| formula | space group | theory | remark | result | experimental value |
|---|---|---|---|---|---|
| In2Al2As3Sb | Amm2 | DFT (LDA) | - | shear modulus (Hill average) 30.24 GPa; Young's modulus (Hill average) 77.95 GPa; highest zone-centre vibration of the computed cell 344.0 cm⁻¹; Poisson's ratio (Hill average) 0.289; Vickers hardness (empirical estimate) 4.566 GPa; longitudinal speed of sound in a polycrystal 4.529 km/s | - |
| ordered AlW0.5Mo1.5 | P2/m | EAM (force field) | - | shear modulus (Hill average) 65.50 GPa; Young's modulus (Hill average) 173.2 GPa; highest zone-centre vibration of the computed cell 296.2 cm⁻¹; Poisson's ratio (Hill average) 0.322; longitudinal speed of sound in a polycrystal 5.307 km/s; transverse speed of sound in a polycrystal 2.719 km/s | - |
| Cd6SeSTe4 | Cm | Stillinger-Weber (force field) | - | shear modulus (Hill average) 23.53 GPa; Young's modulus (Hill average) 60.47 GPa; highest zone-centre vibration of the computed cell 339.7 cm⁻¹; energy of mixing from Cd3STe2 and Cd3SeTe2 in the Cm structure 0.326 meV/atom; Poisson's ratio (Hill average) 0.285; longitudinal speed of sound in a polycrystal 3.691 km/s | - |
| Cd2Zn3S3Te2 | R3m | DFT-PBEsol | - | shear modulus (Hill average) 16.75 GPa; Young's modulus (Hill average) 45.70 GPa; elastic constant C11 75.15 GPa; elastic constant C12 49.93 GPa; elastic constant C13 37.47 GPa; elastic constant C33 106.6 GPa | - |
| Cd2HgZnS4 (cadmium mercury zinc sulfide) | Amm2 | Stillinger-Weber (force field) | - | shear modulus (Hill average) 32.84 GPa; Young's modulus (Hill average) 84.49 GPa; highest zone-centre vibration of the computed cell 422.4 cm⁻¹; energy of mixing from Cd3ZnS4 and Hg3ZnS4 in the Amm2 structure 0.797 meV/atom; Poisson's ratio (Hill average) 0.286; longitudinal speed of sound in a polycrystal 4.490 km/s | - |
| In5GaTe3Se3 | Cm | PET-OMat-S+D3(BJ) (machine-learned potential) | - | shear modulus (Hill average) 13.04 GPa; Young's modulus (Hill average) 33.51 GPa; Poisson's ratio (Hill average) 0.285 | - |
| SrSi2 | P-3m1 | PET-OMAD-S (machine-learned potential) | - | shear modulus (Hill average) 31.25 GPa; Young's modulus (Hill average) 78.81 GPa; elastic constant C11 117.0 GPa; elastic constant C12 48.67 GPa; elastic constant C13 34.64 GPa; elastic constant C33 59.49 GPa | - |
| Ga2AsN | P-4m2 | DFT-PBEsol | - | shear modulus (Hill average) 49.68 GPa; Young's modulus (Hill average) 128.7 GPa; energy of mixing from GaAs and GaN in the F-43m structure 321.5 meV/atom; Poisson's ratio (Hill average) 0.295; longitudinal speed of sound in a polycrystal 5.440 km/s; transverse speed of sound in a polycrystal 2.932 km/s | - |
| In4S4TeSe | P1 | PET-OMat-S (machine-learned potential) | - | shear modulus (Hill average) 15.32 GPa; Young's modulus (Hill average) 42.28 GPa; highest zone-centre vibration of the computed cell 295.2 cm⁻¹; energy of mixing from In2S2Se and In2S2Te in the C2 structure 2.544 meV/atom; Poisson's ratio (Hill average) 0.379; longitudinal speed of sound in a polycrystal 3.889 km/s | - |
| CoPtGeSi | Pmc21 | MACE-MPA-0 (machine-learned potential) | - | shear modulus (Hill average) 75.58 GPa; Young's modulus (Hill average) 198.2 GPa; Poisson's ratio (Hill average) 0.311; longitudinal speed of sound in a polycrystal 5.153 km/s; transverse speed of sound in a polycrystal 2.697 km/s; elastic Debye temperature 371.2 K | - |
| MnCoNi2 | Pmmm | PET-OMat-S (machine-learned potential) | not the ground state | shear modulus (Hill average) 70.70 GPa; Young's modulus (Hill average) 184.4 GPa | - |
| In6P4SbAs | C2 | PET-MAD-S 1.6 (machine-learned potential) | - | shear modulus (Hill average) 27.28 GPa; Young's modulus (Hill average) 70.94 GPa; highest zone-centre vibration of the computed cell 313.8 cm⁻¹; energy of mixing from In3P2As and In3P2Sb in the C2221 structure 3.965 meV/atom | - |
| antifluorite dimagnesium germanide | - | DFT-PBE | - | shear modulus (Hill average) 42.99 GPa; Young's modulus (Hill average) 100.4 GPa; elastic constant C11 108.9 GPa; elastic constant C12 21.16 GPa; elastic constant C44 42.41 GPa; Poisson's ratio (Hill average) 0.168 | shear modulus 46.8 GPa (Voigt average from measured stiffnesses), C11 117.9 GPa, C12 23 GPa, C44 46.5 GPa |
| Y2PS | P4/mmm | DFT-PBE | - | shear modulus (Hill average) 61.16 GPa; Young's modulus (Hill average) 149.8 GPa | - |
| Y2Sc3N5 | Immm | DFT-PBE | - | shear modulus (Hill average) 133.3 GPa; Young's modulus (Hill average) 320.0 GPa | - |
| Sc2InN3 (scandium indium nitride) | I4/mmm | PET-OMat-S+D3(BJ) (machine-learned potential) | - | shear modulus (Hill average) 126.4 GPa; Young's modulus (Hill average) 310.0 GPa | - |
| In3Al2GaP3As3 | Cm | PET-OMAD-S (machine-learned potential) | - | shear modulus (Hill average) 30.56 GPa; Young's modulus (Hill average) 79.29 GPa; highest zone-centre vibration of the computed cell 368.9 cm⁻¹; energy of mixing from InAlPAs and InGaPAs in the R3m structure 1.000 meV/atom | - |
| Nb2MnSi6 (niobium manganese silicide) | C222 | MACE-MPA-0 (machine-learned potential) | - | shear modulus (Hill average) 129.4 GPa; Young's modulus (Hill average) 314.9 GPa | - |
| Ba3Sr3PbSnO2 | P-4m2 | SevenNet-0+D3(BJ) (machine-learned potential) | - | shear modulus (Hill average) 18.91 GPa; Young's modulus (Hill average) 49.52 GPa; highest zone-centre vibration of the computed cell 311.0 cm⁻¹; energy of mixing from Sr6PbSnO2 and Ba6PbSnO2 in the P4/mmm structure 12.10 meV/atom; Poisson's ratio (Hill average) 0.309; longitudinal speed of sound in a polycrystal 3.474 km/s | - |
| TiHfTaNbO8 | P-1 | SevenNet-0 (machine-learned potential) | - | shear modulus (Hill average) 65.22 GPa; Young's modulus (Hill average) 176.1 GPa; highest zone-centre vibration of the computed cell 593.8 cm⁻¹; Poisson's ratio (Hill average) 0.350; longitudinal speed of sound in a polycrystal 6.253 km/s; transverse speed of sound in a polycrystal 3.006 km/s | - |
| ZrSnS4 (zirconium tin sulfide) | Imma | DFT-PBE | - | shear modulus (Hill average) 22.30 GPa; Young's modulus (Hill average) 55.47 GPa | - |
| ordered Sn0.5Ge0.25Si0.25 | R3m | PET-OMat-S (machine-learned potential) | - | shear modulus (Hill average) 31.00 GPa; Young's modulus (Hill average) 76.55 GPa; elastic constant C11 94.64 GPa; elastic constant C12 28.40 GPa; elastic constant C13 21.46 GPa; elastic constant C33 100.6 GPa | - |
| CsAuO (cesium gold oxide) | I4/mmm | r²SCAN+rVV10 | - | shear modulus (Hill average) 11.19 GPa; Young's modulus (Hill average) 29.82 GPa; elastic constant C11 50.81 GPa; elastic constant C12 21.30 GPa; elastic constant C13 15.67 GPa; elastic constant C33 59.61 GPa | - |
| zinc-blende Si0.5Ge0.5 | F-43m | Tersoff (force field) | - | shear modulus (Hill average) 56.95 GPa; Young's modulus (Hill average) 140.1 GPa; energy of mixing from Ge and Si in the Fd-3m structure 8.959 meV/atom; Poisson's ratio (Hill average) 0.230; longitudinal speed of sound in a polycrystal 6.424 km/s; transverse speed of sound in a polycrystal 3.806 km/s | - |
| B1 sodium bromide | - | DFT-PBEsol | - | shear modulus (Hill average) 12.51 GPa; Young's modulus (Hill average) 31.60 GPa; elastic constant C11 47.12 GPa; elastic constant C12 9.74 GPa; elastic constant C44 9.51 GPa; Poisson's ratio (Hill average) 0.263 | shear modulus 11.41 GPa (rock salt, 300 K, Hill average of single-crystal constants, ultrasonic pulse), Young's modulus 29.26 GPa (NaCl structure, polycrystal, 298 K, Voigt-Reuss-Hill average of single-crystal constants, from single-crystal elastic constants), C11 40.37 GPa (NaCl type, single crystal, 298 K, adiabatic), C12 9.7 GPa (rock-salt, single crystal, 293 K), C44 10.17 GPa (single crystal, 240 K), Poisson's ratio 0.267 (rock salt, 300 K, Hill average of single-crystal constants, ultrasonic pulse) |
| SnGeSi2O8 | P1 | rigid-ion Morse (force field) | - | shear modulus (Hill average) 21.67 GPa; Young's modulus (Hill average) 56.76 GPa; highest zone-centre vibration of the computed cell 1021 cm⁻¹; energy of mixing from GeSiO4 and SnSiO4 in the C2 structure 0.319 meV/atom; Poisson's ratio (Hill average) 0.309; longitudinal speed of sound in a polycrystal 5.212 km/s | - |
| WSnTe3Se | C2/m | PET-OMAD-S (machine-learned potential) | doubtful: it relaxed to a cell whose proportions differ from the given one's by over 8% | shear modulus (Hill average) 10.68 GPa; Young's modulus (Hill average) 27.46 GPa; highest zone-centre vibration of the computed cell 214.5 cm⁻¹; energy of mixing from WSnTe4 and WSnSe4 in the Imma structure 1.652 meV/atom; Poisson's ratio (Hill average) 0.286; longitudinal speed of sound in a polycrystal 2.272 km/s | - |
| CdBiO2Cl | P21/m | MACE-MPA-0+D3(BJ) (machine-learned potential) | - | shear modulus (Hill average) 20.59 GPa; Young's modulus (Hill average) 54.52 GPa; Poisson's ratio (Hill average) 0.324 | - |
| Y2CdP2Br2 | R3m | DFT-PBEsol | - | shear modulus (Hill average) 9.35 GPa; Young's modulus (Hill average) 25.98 GPa; elastic constant C11 66.10 GPa; elastic constant C12 43.79 GPa | - |
| ordered Ta0.5Nb0.5Co2 | P-3m1 | MACE-MPA-0 (machine-learned potential) | - | shear modulus (Hill average) 67.39 GPa; Young's modulus (Hill average) 183.0 GPa; elastic constant C11 329.4 GPa; elastic constant C12 172.7 GPa; elastic constant C13 160.9 GPa; elastic constant C33 292.5 GPa | - |
| ScTaGe4 (scandium tantalum germanide) | F222 | MACE-MPA-0 (machine-learned potential) | - | shear modulus (Hill average) 82.01 GPa; Young's modulus (Hill average) 205.7 GPa | - |
| InGa3AlBP6 | P1 | MACE-MPA-0 (machine-learned potential) | - | shear modulus (Hill average) 39.70 GPa; Young's modulus (Hill average) 101.9 GPa; highest zone-centre vibration of the computed cell 463.5 cm⁻¹; energy of mixing from InGa3Al2P6 and InGa3B2P6 in the C2 structure 24.55 meV/atom; Poisson's ratio (Hill average) 0.284; Vickers hardness (empirical estimate) 5.994 GPa | - |